First-principles data

SrMnOSe [P21/m] | r2SCAN and HSE06 | ion-clamped dielectric constant: 4.29 | lattice contribution to the permittivity ε_latt: 4.22 | refractive index: 2.07 | Δn: 0.173 | below-gap reflectance: 0.122 | high-frequency polarizability α_∞: 11.1 Å³ per formula unit
yavapaiite-type SrGe(PO4)2 [C2/m], electrons as charge carriers | HSE06 + spin-orbit coupling | thermopower at 300 K for a doping level of 1e+18 cm⁻³: -433 uV/K | thermopower at 300 K for a doping level of 1e+19 cm⁻³: -241 uV/K | thermopower at 300 K for a doping level of 1e+20 cm⁻³: -92 uV/K | thermopower at 300 K for a doping level of 1e+21 cm⁻³: -50 uV/K
monoclinic ordered RuSb0.5As1.5 [Pm], electrons as charge carriers | r2SCAN + spin-orbit coupling (remark: The undoped crystal's own electrons and holes change the coefficient by 10 μV/K or more up to 10¹⁸ per cm³ at 300 K, up to 10¹⁹ at 600 K and up to 10²⁰ at 900 K, and the second set's often at heavier doping and lower temperature too. Those values, of which some even have their sign reversed, hang on the gap, and on giving electrons and holes the same relaxation time. r2SCAN usually makes a gap too narrow. HSE06 gives these bands a gap of 0.64 eV) | thermopower at 600 K for a doping level of 1e+18 cm⁻³: 41 uV/K | thermopower at 600 K for a doping level of 1e+19 cm⁻³: -204 uV/K | thermopower at 600 K for a doping level of 1e+20 cm⁻³: -251 uV/K | thermopower at 600 K for a doping level of 1e+21 cm⁻³: -107 uV/K
orthorhombic CuAlTeSe [I2_12_12_1] | HSE06 + spin-orbit coupling | undoped electrical conductivity over relaxation time at 900 K: 0.00011 ×10¹⁸ per Ω m s
monoclinic CaPdF5 [C2/c] | DFT (r2SCAN) | ΔH_f: -2.64 eV/atom
triclinic Ag2AlAsS4 [P1] | DFT (r2SCAN) (remark: signs depend on the cell's orientation) | piezoelectric stress coefficient e31: -0.20 C/m2 | piezoelectric stress coefficient e32: -0.10 C/m2 | piezoelectric stress coefficient e33: -0.28 C/m2 | piezoelectric stress coefficient e34: 0.06 C/m2 | piezoelectric stress coefficient e35: 0.17 C/m2 | piezoelectric stress coefficient e36: -0.04 C/m2
orthorhombic MgTaNbO6 [P2_12_12], 300 K | DFT (r2SCAN) | phononic part of the thermal conductivity for heat flow along the crystallographic a axis: 7.4 W m⁻¹ K⁻¹ | lattice thermal conductivity along [010]: 4.8 W m⁻¹ K⁻¹ | lattice thermal conductivity along the c axis: 5.2 W m⁻¹ K⁻¹
NaMgSb [P4/nmm], electrons | r2SCAN + spin-orbit coupling | thermopower at 900 K for a doping level of 1e+18 cm⁻³: -655 uV/K | thermopower at 900 K for a doping level of 1e+19 cm⁻³: -458 uV/K | thermopower at 900 K for a doping level of 1e+20 cm⁻³: -266 uV/K | thermopower at 900 K for a doping level of 1e+21 cm⁻³: -105 uV/K
tetragonal Ag2Cu2TiS4 [I-42m] | DFT (r2SCAN) (remark: signs depend on the cell's orientation) | Pockels tensor component r63: -2.30 pm/V | Pockels tensor component r41: -1.11 pm/V
scheelite-type BaWO4, 600 K | DFT (r2SCAN) | phononic part of the thermal conductivity for heat flow along the crystallographic a axis: 1.4 W m⁻¹ K⁻¹ | lattice thermal conductivity along [010]: 1.4 W m⁻¹ K⁻¹ | lattice thermal conductivity along the c axis: 1.3 W m⁻¹ K⁻¹
CaSeO4 [I41/a] | DFT (r2SCAN) | wavenumber of the most intense infrared band: 849 cm-1 | integrated intensity of the strongest infrared absorption band: 1161 km/mol | total IR intensity: 3086 km/mol | highest polar LO phonon frequency: 930 cm-1
MoCoB [Pnma] | r2SCAN + spin-orbit coupling (remark: The undoped crystal's own electrons and holes change the coefficient by 10 μV/K or more up to 10²¹ per cm³ at 300 K, up to 10²¹ at 600 K and up to 10²¹ at 900 K, and the second set's often at heavier doping and lower temperature too. Those values hang on the overlap, and on giving electrons and holes the same relaxation time. r2SCAN can close a real gap. HSE06 gives these bands no gap) | undoped electrical conductivity over relaxation time along the a axis at 300 K: 54 ×10¹⁸ per Ω m s | undoped electrical conductivity over relaxation time along the a axis at 600 K: 69 ×10¹⁸ per Ω m s | undoped electrical conductivity over relaxation time along the a axis at 900 K: 82 ×10¹⁸ per Ω m s | σ_bb/τ at zero doping and T = 300 K: 100 ×10¹⁸ per Ω m s | σ_bb/τ at zero doping and T = 600 K: 110 ×10¹⁸ per Ω m s | σ_bb/τ at zero doping and T = 900 K: 120 ×10¹⁸ per Ω m s
NbIrSn [F-43m] | DFT (r2SCAN) (remark: signs depend on the cell's orientation) | Pockels tensor component r41: -2.42 pm/V
Li3FeN2 [Ibam] | DFT (r2SCAN) | r.m.s. amplitude of vibration of lithium parallel to the a axis at 298 K: 0.106 Å | square root of the b-axis mean-square displacement of Li at 298 K: 0.099 Å | 298 K rms displacement ⟨u_c²⟩^(1/2) of lithium atoms: 0.110 Å | r.m.s. amplitude of vibration of iron parallel to the a axis at 298 K: 0.065 Å | square root of the b-axis mean-square displacement of Fe at 298 K: 0.069 Å | 298 K rms displacement ⟨u_c²⟩^(1/2) of iron atoms: 0.057 Å
Mg14NiVO16 [P4/mmm], at 600 K | r2SCAN+U | grain-interior phonon thermal conductivity parallel to a at 100 nm grain size: 8.6 W m⁻¹ K⁻¹ | phonon thermal conductivity in the b direction inside one 100 nm grain: 8.6 W m⁻¹ K⁻¹ | phonon thermal conductivity in the c direction inside one 100 nm grain: 9.6 W m⁻¹ K⁻¹
tetragonal EuCuSeF [P4/nmm] | r2SCAN and HSE06 | highest polar LO phonon frequency: 377 cm-1
tetragonal Ag2ZnSiO4 [I-4] | DFT (r2SCAN) | elastic modulus c16: -2.8 GPa
Ba3AlS4Cl [Pnma] | r2SCAN+rVV10 | r.m.s. amplitude of vibration of barium parallel to the a axis at 298 K: 0.111 Å | square root of the b-axis mean-square displacement of Ba at 298 K: 0.100 Å | 298 K rms displacement ⟨u_c²⟩^(1/2) of barium atoms: 0.115 Å | r.m.s. amplitude of vibration of aluminum parallel to the a axis at 298 K: 0.097 Å | square root of the b-axis mean-square displacement of Al at 298 K: 0.086 Å | 298 K rms displacement ⟨u_c²⟩^(1/2) of aluminum atoms: 0.091 Å
rhombohedral AuScS2 [R3m] | hybrid DFT (HSE06) | ion-clamped dielectric constant: 8.32 | refractive index: 2.89 | Δn: 0.277 | below-gap reflectance: 0.235 | high-frequency polarizability α_∞: 13.9 Å³ per formula unit
monoclinic VO(SeO3) [P2_1/c] | r2SCAN+U | theoretical bandgap: 1.71 eV
hexagonal Sr6GaN5 [P6_3/mcm] | DFT (r2SCAN) | temperature coefficient of the valence band edge at 300 K (fixed lattice): 0.24 meV/K | zero-point renormalization of the valence band maximum at fixed lattice parameters: 127 meV | phonon-induced shift of the valence band top at T = 300 K in a fixed cell: 168 meV
tetragonal Ba2RhO3F [P4/nmm], 300 K | DFT (r2SCAN) | grain-interior phonon thermal conductivity parallel to a at 100 nm grain size: 3.1 W m⁻¹ K⁻¹ | phonon thermal conductivity in the b direction inside one 100 nm grain: 3.1 W m⁻¹ K⁻¹ | phonon thermal conductivity in the c direction inside one 100 nm grain: 0.88 W m⁻¹ K⁻¹
tetragonal Ag3PSe4 [I-42m] | r2SCAN+rVV10 and r2SCAN | average high-frequency dielectric constant ε_∞: 8.89
Fe3TeO8 [P2], at 600 K | r2SCAN+U | grain-interior phonon thermal conductivity parallel to a at 100 nm grain size: 4.1 W m⁻¹ K⁻¹ | phonon thermal conductivity in the b direction inside one 100 nm grain: 3.4 W m⁻¹ K⁻¹ | phonon thermal conductivity in the c direction inside one 100 nm grain: 5.0 W m⁻¹ K⁻¹
rhombohedral Co3InSnS2 [R-3m], 300 K | DFT (r2SCAN) | lattice component of thermal conductivity (κ_l): 5.0 W m⁻¹ K⁻¹ | κ_L (isotopically pure): 5.1 W m⁻¹ K⁻¹ | lattice thermal conductivity at a grain size of 100 nm: 4.0 W m⁻¹ K⁻¹ | thermal diffusivity of the lattice: 2.1 mm²/s | isochoric heat capacity per unit volume: 2.41 MJ/(m³ K) | specific-heat-weighted anharmonic phonon linewidth in percent of frequency: 1.3
tetragonal GeTe2 [I-42d] | r2SCAN + spin-orbit coupling (remark: The undoped crystal's own electrons and holes change the coefficient by 10 μV/K or more up to 10¹⁹ per cm³ at 600 K and up to 10²⁰ at 900 K, and the second set's often at heavier doping and lower temperature too. Those values, of which some even have their sign reversed, hang on the gap, and on giving electrons and holes the same relaxation time. r2SCAN usually makes a gap too narrow. HSE06 gives these bands a gap of 0.61 eV) | S (undoped, τ ∝ 1/DOS, 300 K): 161 uV/K | S (undoped, τ ∝ 1/DOS, 600 K): 17 uV/K | S (undoped, τ ∝ 1/DOS, 900 K): -38 uV/K
orthorhombic BaSrZnP2 [Cmc2_1], p-type carriers | HSE06 + spin-orbit coupling | thermopower at 600 K for a doping level of 1e+18 cm⁻³: 574 uV/K | thermopower at 600 K for a doping level of 1e+19 cm⁻³: 380 uV/K | thermopower at 600 K for a doping level of 1e+20 cm⁻³: 213 uV/K | thermopower at 600 K for a doping level of 1e+21 cm⁻³: 84 uV/K
monoclinic PtGe2Te2Se2 [C2/m], p-type carriers | r2SCAN + spin-orbit coupling (remark: The undoped crystal's own electrons and holes change the coefficient by 10 μV/K or more up to 10¹⁸ per cm³ at 300 K, up to 10¹⁹ at 600 K and up to 10²⁰ at 900 K, and the second set's often at heavier doping and lower temperature too. Those values, of which some even have their sign reversed, hang on the gap, and on giving electrons and holes the same relaxation time. r2SCAN usually makes a gap too narrow. HSE06 gives these bands a gap of 0.40 eV) | thermopower at 600 K for a doping level of 1e+18 cm⁻³: -24 uV/K | thermopower at 600 K for a doping level of 1e+19 cm⁻³: 133 uV/K | thermopower at 600 K for a doping level of 1e+20 cm⁻³: 206 uV/K | thermopower at 600 K for a doping level of 1e+21 cm⁻³: 68 uV/K
CrB-type ThCo | PBEsol + spin-orbit coupling | ħω_p,a: 5.5 eV | ħω_p,b: 3.7 eV | c-axis plasma frequency: 5.5 eV
tetragonal Ag3SbO4 [P4_122] | r2SCAN + spin-orbit coupling (remark: The undoped crystal's own electrons and holes change the coefficient by 10 μV/K or more up to 10¹⁹ per cm³ at 300 K, up to 10²⁰ at 600 K and up to 10²¹ at 900 K, and the second set's often at heavier doping and lower temperature too. Those values, of which some even have their sign reversed, hang on the gap, and on giving electrons and holes the same relaxation time. r2SCAN usually makes a gap too narrow. HSE06 gives these bands a gap of 1.04 eV) | undoped electrical conductivity over relaxation time at 300 K: 0.031 ×10¹⁸ per Ω m s | undoped electrical conductivity over relaxation time at 600 K: 0.80 ×10¹⁸ per Ω m s | undoped electrical conductivity over relaxation time at 900 K: 2.8 ×10¹⁸ per Ω m s
tetragonal ordered CdTe0.5Se0.5 [P-4m2] | DFT (r2SCAN) | constant-volume temperature coefficient of the bandgap at 300 K: -0.29 meV/K | zero-point vibrational correction to the bandgap without lattice expansion: -39 meV | electron-phonon renormalization of the band gap at 300 K (fixed lattice): -109 meV
rhombohedral BaTiO3, p-type carriers | PBEsol on HSE06 bands + spin-orbit coupling (remark: At their thermal speed the carriers would travel less than 0.5 nm between collisions, so transport in bands, which the calculation assumes, doesn't hold) | transport effective mass at 300 K: 2.1 m₀ | DOS effective mass including valley degeneracy at 300 K: 4.8 m₀ | 300 K effective density of states of the band: 27 ×10¹⁹ per cm³ | modeled Seebeck coefficient at a carrier concentration of 1 × 10¹⁸ cm⁻³ and 300 K: 720 uV/K | ion-clamped dielectric constant: 4.90 | low-frequency dielectric constant ε(0): 41.6